First-principles data

Within BLYP, a two-dimensional crystal of PtMoS4 is found to have a work function Φ of 4.99 eV.